Calculated properties

amorphous HfO2 bearing 6.7 OH groups per square nanometer, N atom (in C12H33HfN4; bonded to 2 C and Hf; one of 3 alike) of reacted Hf(NEtMe)4 (turned into C12H33HfN4 (with H from the slab, on O)), coverage 0.42 per nm²
functional: PBEsol ΔSCF on r2SCAN+rVV10 geometries
remark: its lab check passed, but had no case like this; one small patch, and a learned potential made the glass; other products may be lower
N 1s core ionization energy (relative to the vacuum level of the surface with no adsorbate, calibrated using one experimental peak): 401.73 eV

beta-Si3N4 (10-10) (clean surface), surface N atom (bonded to 3 Si; 2.0 Å below the adsorbate-free surface's top heavy atom; N-Si 1.73 to 1.75 Å) beside intact adsorbed SiMe3(NMe2), coverage 0.76 per nm²
functional: r2SCAN ΔSCF on r2SCAN+rVV10 geometries
remark: its lab check passed, but had no case like this; a bond of the surface opens
N 1s core ionization energy (relative to the vacuum level of the surface with no adsorbate, calibrated using one experimental peak): 402.97 eV
EB(N 1s) − EB(substrate N 1s): -0.54 eV
initial-state contribution to the N 1s core-level shift relative to the substrate peak: -0.44 eV
final-state term of ΔEB(N 1s) relative to the substrate peak: -0.10 eV

bare GaN(10-10), surface N atom (bonded to 3 Ga, and to C of the adsorbate; level with the adsorbate-free surface's top heavy atom) beside reacted W(CO)6 (split into C6O5W (on Ga and N) and O (on Ga)), coverage 1.01 per nm²
functional: HSE06 ΔSCF on r2SCAN+rVV10 geometries
remark: its lab check passed, but had no case like this; other products may be lower
N 1s core ionization energy (relative to the vacuum level of the surface with no adsorbate, calibrated using one experimental peak): 402.80 eV
EB(N 1s) − EB(substrate N 1s): 1.01 eV

pristine AlN(10-10), N atom (in C6H16NSi; bonded to 2 C and Si, and to Al of the surface) of reacted SiH3(NiPr2) (split into C6H16NSi (on Al and N) and H (on Al)), coverage 1.08 per nm²
functional: HSE06 ΔSCF on r2SCAN+rVV10 geometries
remark: its lab check passed, but had no case like this; other products may be lower
N 1s core ionization energy (relative to the vacuum level of the surface with no adsorbate, calibrated using one experimental peak): 404.66 eV
EB(N 1s) − EB(substrate N 1s): 3.54 eV

hydroxylated w-ZnO(10-10), 3.0 OH_t + 3.0 OH_b + 3.0 H2O per nm², N atom (in C8H24N4Ta; bonded to 2 C and Ta; one of 4 alike) of the adsorbed product of the step O-H* + Ta(NMe2)5 → O-Ta(NMe2)4* + HNMe2, coverage 0.75 per nm²
functional: r2SCAN ΔSCF on r2SCAN+rVV10 geometries
remark: its lab check passed, but had no case like this; the product may have lower forms
N 1s core ionization energy (relative to the vacuum level of the surface with no adsorbate, calibrated using one experimental peak): 402.20 eV

clean, distorted cubic TaN(100) surface, surface N atom (bonded to H and Ta; 1.7 Å above the adsorbate-free surface's top heavy atom) beside reacted H2Se (split into HSe (on Ta) and H (on N)), coverage 0.65 per nm²
functional: PBEsol ΔSCF on r2SCAN+rVV10 geometries
remark: its lab check passed, but had no case like this; the thin slab distorts; the surface is metastable, as it has a lower form; the slab is probably too thin, so it may be 0.4 eV off; other products may be lower
N 1s core-level binding energy relative to EF (calibrated against one experimental peak): 397.00 eV
EB(N 1s) − EB(substrate N 1s): -1.64 eV

amorphous Ta2O5 bearing 4.7 OH groups per square nanometer, N atom (bonded to 2 C and Si, and to Ta of the surface) of intact adsorbed SiMe3(NMe2), coverage 0.79 per nm²
functional: HSE06 ΔSCF on r2SCAN+rVV10 geometries
remark: its lab check passed, but had no case like this; one small patch, and a learned potential made the glass; the surface is metastable, as it has a lower form; at best metastable, as a reacted form is lower
N 1s core ionization energy (relative to the vacuum level of the surface with no adsorbate, calibrated using one experimental peak): 403.50 eV

pristine TiN(100), surface N atom (bonded to 5 Ti, and to Hf of the adsorbate; 0.1 Å above the adsorbate-free surface's top heavy atom) beside the adsorbed product of the step Hf(NMe2)3* → Hf(NMe2)2* + NMe2* (earlier: Hf(NMe2)4 dissociates at its bond to NMe2), coverage 0.86 per nm²
functional: r2SCAN ΔSCF on r2SCAN+rVV10 geometries
remark: its lab check passed, but had no case like this; the program warned about the relaxation's electronic state; the product may have lower forms
N 1s core-level binding energy relative to EF (calibrated against one experimental peak): 397.18 eV
EB(N 1s) − EB(substrate N 1s): -0.04 eV
initial-state contribution to the N 1s core-level shift relative to the substrate peak: -0.13 eV
final-state term of ΔEB(N 1s) relative to the substrate peak: 0.09 eV

amorphous InGaZnO4 bearing 6.9 OH groups per square nanometer, N atom (in C6H18N3Ta; bonded to 2 C and Ta; N-C 1.45 Å, N-Ta 1.99 Å; one of 2 alike) of the adsorbed product of the step O-H* + O-Ta(NMe2)4* → (O)2Ta(NMe2)3* + HNMe2 (earlier: Ta(NMe2)5 binds at O-H and loses NMe2 as HNMe2), coverage 0.86 per nm²
functional: PBEsol ΔSCF on r2SCAN+rVV10 geometries
remark: its lab check passed, but had no case like this; one small patch, and a learned potential made the glass; the surface is metastable, as it has a lower form; the product may have lower forms
N 1s core ionization energy (relative to the vacuum level of the surface with no adsorbate, calibrated using one experimental peak): 403.42 eV

surface of dried amorphous SiO2, with exposed Si atoms under strain and 1.4 free OH per square nanometre, N atom (bonded to 2 H and C, and to Si of the surface; donating an H bond to O) of intact adsorbed (3-aminopropyl)triethoxysilane, coverage 0.69 per nm²
functional: r2SCAN ΔSCF on r2SCAN+rVV10 geometries
remark: its lab check passed, but had no case like this; one small patch, and a learned potential made the glass; the surface is metastable, as it has a lower form
N 1s core ionization energy (relative to the vacuum level of the surface with no adsorbate, calibrated using one experimental peak): 406.95 eV

bare TiO2 anatase (101) surface, N atom (bonded to 3 Si) of intact adsorbed trisilylamine, coverage 0.86 per nm²
functional: PBEsol ΔSCF on r2SCAN+rVV10 geometries
remark: its lab check passed, but had no case like this; at best metastable, as a reacted form is lower
N 1s core ionization energy (relative to the vacuum level of the surface with no adsorbate, calibrated using one experimental peak): 403.62 eV

TiN(001)/m-HfO2(010)/TiN(001) (+3.7 O/nm²), N atom (bonded to 5 Ti at 2.04 to 2.11 Å; 2.2 Å from the defect's centre; 4.2 Å into the electrode from the electrode's other outer plane) at a Ti vacancy (4.2 Å into the electrode from the electrode's outer plane) in a stack
functional: LAK ΔSCF on r2SCAN geometries
remark: atoms' shifts narrowly missed their lab check; one small model of the interface
Fermi-level-referenced N 1s binding energy (calibrated with one measured line): 396.51 eV
N 1s XPS chemical shift from the mean line of the electrode interior in the defect-free stack: -0.59 eV

W(110)/a-HfO2/W(110) stack with 6.2 extra O atoms per nm², added N atom (bonded to 3 W at 2.00 to 2.16 Å and 1 Hf at 2.10 Å; 1.3 Å outside the electrode's outer plane) at N on O's site (1.3 Å outside the electrode's outer plane) in a stack
functional: LAK ΔSCF on r2SCAN geometries
remark: atoms' shifts narrowly missed their lab check; one small model of the interface; the stack has a lower, rebuilt form; the oxide's binding energies are probably too high
Fermi-level-referenced N 1s binding energy (calibrated with one measured line): 396.70 eV